Crystal & Symmetry & Functional & Result \\
\hline
TaTi$_{2}$N$_{3}$ & Amm2 & r2SCAN & average volume per atom 10.1 Å³/atom \\
TaNbW$_{2}$BC & P1 & r2SCAN+D3(BJ)-ATM & density of electronic states g(E) within roughly 0.4 eV on either side of the Fermi level 0.359 states/eV per atom; excess enthalpy over a mechanical mixture of Pm TaNbW$_{2}$C$_{2}$ and Pm TaNbW$_{2}$B$_{2}$ -17.72 meV atom⁻¹ \\